A (102) slab of platinum manganese (MnPt) (Pnma) was studied in DFT (r2SCAN), where its γ_surf equals 1.69 J m⁻².

a (001)-oriented CsScTe4 surface (P4/nbm) was studied in r2SCAN+rVV10 (remark: may be polar), where its γ_surf equals 0.64 J m⁻².

Within DFT (r2SCAN), a (10-14)-oriented Al3ReO6 surface (R-3) is found to have a γ_surf of 1.76 J m⁻².

Within r2SCAN+rVV10, a (113)-oriented NaSr3AlAs2Se2 surface (P2/m) is found to have a γ_surf of 0.55 J m⁻².

a (001)-oriented CsKNa2Li12Si4O16 surface (I4/m) was studied in DFT (r2SCAN), where its γ_surf equals 0.72 J m⁻².

The (10-14) surface of Sr3LaAl8Th4O24 (R32) was studied in r2SCAN+U, where its γ_surf equals 1.33 J m⁻².

Within DFT (r2SCAN), a (111)-oriented L12 PtAu3 surface (Pm-3m) is found to have a γ_surf of 1.07 J m⁻².

Within DFT (r2SCAN), the (10-10) surface of ZnTa2O6 (P321) is found to have a γ_surf of 1.22 J m⁻².

Within DFT (r2SCAN), a (110)-oriented CaNi6InN2 surface (Fm-3m) (no spin) is found to have a γ_surf of 1.16 J m⁻².

A (101) slab of trinickel phosphide (Ni3P) (Pnma) (no spin) was studied in r2SCAN+rVV10, where its γ_surf equals 2.20 J m⁻².

a (001)-oriented La2TbAu2As4 surface (Cm) was studied in DFT (r2SCAN), where its γ_surf equals 0.27 J m⁻².

Within r2SCAN+U, a (11-23)-oriented CuBe4AlO6 surface (P6_3/mmc) (remark: may be polar) is found to have a γ_surf of 1.98 J m⁻².

Within DFT (r2SCAN), a (101)-oriented LiAg2VO4 surface (I-42m) is found to have a γ_surf of 0.60 J m⁻².

The (011) surface of Sc2NiAs (Pmc21) (no spin) was studied in DFT (r2SCAN), where its γ_surf equals 1.48 J m⁻².

A (102) slab of sulphuryl fluoride (SO2F2) (Fmm2) was studied in r2SCAN+rVV10, where its γ_surf equals 0.17 J m⁻².

a (100)-oriented KNdCl4 surface (P4/mmm) was studied in r2SCAN+rVV10, where its γ_surf equals 0.28 J m⁻².

The (001) surface of Ba2AgIn3 (Cm) was studied in DFT (r2SCAN), where its γ_surf equals 0.41 J m⁻².

a (11-23)-oriented AlTiO3 surface (R32) was studied in DFT (r2SCAN), where its γ_surf equals 1.62 J m⁻².

Within DFT (r2SCAN), a (001)-oriented GdTi4C2O4 surface (Cmc2_1) is found to have a γ_surf of 1.30 J m⁻².

The (110) surface of InAl3N4 (P-43m) was studied in DFT (r2SCAN), where its γ_surf equals 2.11 J m⁻².

a (011)-oriented SrLaSiO3N surface (Pnma) was studied in DFT (r2SCAN), where its γ_surf equals 1.21 J m⁻².

The (0001) surface of CoAl3O6 (R-3c) (no spin) was studied in r2SCAN+U, where its γ_surf equals 2.02 J m⁻².

Within DFT (r2SCAN), a (10-11)-oriented Li8ThO6 surface (R-3) is found to have a γ_surf of 0.84 J m⁻².

a (10-1)-oriented Sr6Bi2Te3 surface (C2/m) was studied in r2SCAN+rVV10, where its γ_surf equals 0.40 J m⁻².